Na$_{2}$Se$_{5}$ in #12, on the lattice of Na2Te5 | HSE06 hybrid DFT | calculated E$_{g}$ (direct): 1.346 eV